## HgGa4Sb4Te in R3m, rhombohedral, Bi dopant on a Sb site (site 3 of 4), 1 in 16
rVV10 results
calculated highest occupied to lowest unoccupied eigenvalue gap: 0.000 eV

## ZnVO3 in Cmcm, (010) surface, 5.1 Å film
HSEsol results
CBM depth below vacuum: 4.1 eV

## Rh2Co5RuNi4 in Cm, monoclinic
r2SCAN results
density ρ: 9.979 g/cc
⟨dNN⟩: 2.460 angstrom
a-axis length: 5.178 angstrom
unit cell dimension b: 8.243 angstrom
unit cell dimension c: 6.649 angstrom
interaxial angle β in the conventional cell: 101.2 degrees

## Li5PS in P4/mmm, tetragonal, Ge dopant on a P site, 1 in 8
r2SCAN results
a-axis length: 4.059 angstrom
unit cell dimension c: 6.078 angstrom
average bond length at the dopant site (12 nearest neighbors): 2.724 angstrom
relative change in volume per atom: 1.233 %

## ZrTaIr2 in P4/mmm, tetragonal, neutral Ir vacancy, 32-atom cell
r2SCAN+SOC results
mean density of states in a window of roughly ±0.4 eV centred on EF: 0.672 states/eV per atom

## (10-11) Y2Pd6B surface in R-3m, rhombohedral, 9.7 Å film
HSE06 results
remark: doubtful: it includes the strain energy of another functional's geometry
specific surface energy: 1.2 J/m^2

## La2Cu3AuAs4 in C222, orthorhombic, P dopant on an As site (site 3 of 3), 1 in 12
optPBE-vdW results
mean density of states in a window of roughly ±0.4 eV centred on EF: 0.232 states/eV per atom

## BaY2S3 in C2/m, monoclinic
r2SCAN results
mean density of states in a window of roughly ±0.4 eV centred on EF: 0.374 states/eV per atom

## Ca4GaSb in P4/mmm, tetragonal, neutral Ga-on-Sb antisite, 24-atom cell
r2SCAN+SOC results
mean density of states in a window of roughly ±0.4 eV centred on EF: 0.612 states/eV per atom

## layered LiRhO2 in R-3m, (11-20) surface, 9.1 Å film
rSCAN results
remark: doubtful: it includes the strain energy of another functional's geometry
specific surface energy: 2.3 J/m^2

## CdSnSeTe in R3m, rhombohedral, 2D slab, 1 layer
r2SCAN+D3(BJ) results
⟨dNN⟩: 2.762 angstrom
thickness t measured between outermost atomic centres: 5.110 angstrom
a-axis length: 4.385 angstrom

## Sn7Ge3Si4 in Cm, monoclinic, Bi dopant on a Sn site (site 3 of 7), 1 in 21
HSE06 results
mean density of states in a window of roughly ±0.4 eV centred on EF: 0.171 states/eV per atom

## Ti2VSe6 in C2/m, monoclinic, 2D slab, 1 layer
PBEsol+DMFT results
largest local d moment surviving at long times in the paramagnet: 1.121 Bohr magnetons
maximum equal-time d-shell moment: 2.036 Bohr magnetons
quasi-particle mass in units of the bare band mass: 1.839

## MoRh6Ga in P4/mmm, tetragonal
r2SCAN results
cell volume per atom: 14 Å^3/atom

## Cu2ZnGeSe3Te in Amm2, orthorhombic
PET-OMat-S (machine-learned potential) results
heat of formation: -0.3 eV per atom

## Sc3VIr12 in Im-3m, cubic
PET-OMat-S (machine-learned potential) results
cell volume per atom: 15 Å^3/atom